Computed values

Task: estimate the r²SCAN result for La2Au (013) (Pnma).
Answer: electron work function 2.91 eV